According to r2SCAN, the nickel oxide Ni5O6 (space group #12) has a ρ of 6.21 g/cc, a decomposition energy (negative if stable) of 44 meV per atom and an atomisation energy per atom of 4.77 eV/atom.